First-principles data

## clean Ru(0001), reaction Ir(acac)3 → Ir(acac)2* + acac* (Ir(acac)3 = tris(acetylacetonato)iridium), 1.57 nm² supercell
rev-vdW-DF2//r2SCAN+rVV10 results
remark: r2SCAN+rVV10 missed its lab check on barriers; crowded by its periodic images; the adsorbed molecule has a nearly broken bond
activation barrier from the adsorbed state: 1.27 eV

## bare Cu(111), reaction [C4H7O2]* + Ru(tmm)(CO)3 → [C4H7O2]Ru(tmm)(CO)2* + CO (Ru(tmm)(CO)3 = tricarbonyl(trimethylenemethane)ruthenium) at a full inhibitor layer of butanoic acid (bound by nPrCOOH → C4H7O2* + ½ H2; 6.1 per nm²), less one molecule per cell,, 1.48 nm² cell, gas at 10 Pa
transition-state theory on optB88-vdW//r2SCAN+rVV10 results
remark: not checked against measurements; an unconfirmed saddle; with estimated vibrations
Arrhenius activation energy for reaction from the adsorbed state (250 °C): 2.27 eV
decadic logarithm of the rate coefficient in s⁻¹ for reaction out of the adsorbed state at 250 °C: -9.3
log10 of the back-reaction rate constant in s⁻¹ at 250 °C: 6.5
decadic logarithm of the reaction probability per incident molecule at 250 °C: -22.7

## clean W(110), reaction W(CO)6 → W(CO)5* + CO* at a full inhibitor layer of butanethiol (bound by BuSH → C4H9S* + ½ H2; 6.1 per nm²), cell footprint 1.48 nm², gas pressure set to 10 Pa
transition-state theory on rev-vdW-DF2//r2SCAN+rVV10 results
remark: not checked against measurements; from a constrained structure, not a true saddle; other bonds change too; the inhibitors move aside, over an unknown barrier; the top may be a constrained point on the way into the layer; with estimated vibrations
decadic logarithm of the rate coefficient in s⁻¹ for reaction out of the adsorbed state at 250 °C: -46.5

## amorphous HfO2 with 6.7 OH per nm², carrying the product of O-H* + Ru(EtCp)(NC4H4) → O-Ru(EtCp)* + pyrrole, H2 adsorbed, 1.19 nm² cell
optB88-vdW//r2SCAN+rVV10 results
remark: not checked against measurements; one patch of a glass that a learned potential made
adsorption energy for molecular (undissociated) adsorption, negative if favourable: -0.15 eV